Calculated properties

| formula | symmetry | case | theory | formation enthalpy [eV] |
|---|---|---|---|---|
| CoTa$_{2}$Ti$_{2}$ | I4/mmm | Co$_\text{Ta}^{0}$ center, relative to the pure elements, supercell of 25 atoms | DFT-PBEsol | -0.66 |
| Pd$_{9}$Ti$_{2}$V | P4/mmm | neutral vanadium on the titanium site, relative to the pure elements, supercell of 48 atoms | MACE-MPA-0 (machine-learned potential) | 1.63 |
| H2CuSeO5 | P-1 | neutral O vacancy (site 5 of 5), 36-atom cell, from the pure elements | DFT-PBEsol | 0.87 |
| Sc4InGaN6 | Pmm2 | neutral Sc vacancy (site 4 of 4), 24-atom cell, from the pure elements | MS1 | 9.74 |